- Ca3NbO5 (P2_1/c, #14): DFT (r2SCAN) formation energy -3.11 eV/atom
- NiAlSb (P3m1, #156): r2SCAN+rVV10 formation energy -0.42 eV/atom
- Tl2SiTeO6 (P-31c): r2SCAN+rVV10 formation energy -1.62 eV/atom
- Nb3MnC (P4/nmm, #129): DFT (r2SCAN) formation energy -0.22 eV/atom
- Co2BPSe6 (Pmn2_1, #31): r2SCAN+rVV10 formation energy -0.15 eV/atom
- ZrTiO3 (P-1, #2): r2SCAN+U formation energy -3.25 eV/atom
- GeBPO5 (P2_12_12_1, #19), ISPIN = 1: r2SCAN+rVV10 formation energy -2.17 eV/atom
- elpasolite-type Cs2KAgF6: DFT (r2SCAN) formation energy -2.37 eV/atom
- ZnTa2N4 (Pmn2_1, #31): DFT (r2SCAN) formation energy -0.94 eV/atom
- Lu3SnB (Pm-3m, #221): DFT (r2SCAN) formation energy -0.59 eV/atom
- Al2B (C2/m): DFT (r2SCAN) formation energy 0.02 eV/atom
- Hg2SiOF6 (Fd-3m, #227): DFT (r2SCAN) formation energy -2.30 eV/atom
- Cs2Ag2ZnAs2 (C2/m): r2SCAN+rVV10 formation energy -0.36 eV/atom
- SrSnC (Cmcm, #63): DFT (r2SCAN) formation energy -0.52 eV/atom
- Nb2SiO7 (C2/c, #15): r2SCAN+rVV10 formation energy -2.93 eV/atom
- CuNbO2(CO3) (P21): r2SCAN+rVV10 formation energy -1.81 eV/atom